Compound  Case  Functional  Remark  Result
amorphous In-Ga-Zn-O (In:Ga:Zn = 3:2:1)  nearest metal to an H on metal at interstitial H (charge -1)  r²SCAN  such values missed their lab check; a learned potential made the glass; some sites include a lasting rearrangement of the glass; most sites probably have a lower form  ⁶⁷Zn QCC magnitude (C_Q), avg. of 7 sites where the metal is Zn 15.4 MHz; smallest magnitude of C_Q = e²qQ/h for ⁶⁷Zn among 7 sites where the species is Zn 6.0 MHz; upper end of the range of ⁶⁷Zn C_Q magnitudes across 7 sites occupied by zinc 25.4 MHz; standard deviation (1σ) of the magnitude of the ⁶⁷Zn quadrupolar coupling constant C_Q over 7 Zn sites 7.8 MHz; magnitude of the ⁷¹Ga quadrupole coupling constant C_Q, averaged over 9 sites where the metal is Ga 21.1 MHz; minimum magnitude of C_Q(⁷¹Ga) over 9 such Ga sites 12.0 MHz
amorphous indium zinc oxide with an atomic In:Zn ratio of 1:3  nearest metal to an H on metal at an O vacancy holding two H (charge +2)  HSE06 on r²SCAN geometries  such values missed their lab check; a learned potential made the glass  ⁶⁷Zn QCC magnitude (C_Q), avg. of 5 sites where the metal is Zn 16.3 MHz; smallest magnitude of C_Q = e²qQ/h for ⁶⁷Zn among 5 sites where the species is Zn 11.6 MHz; upper end of the range of ⁶⁷Zn C_Q magnitudes across 5 sites occupied by zinc 24.9 MHz; standard deviation (1σ) of the magnitude of the ⁶⁷Zn quadrupolar coupling constant C_Q over 5 Zn sites 5.3 MHz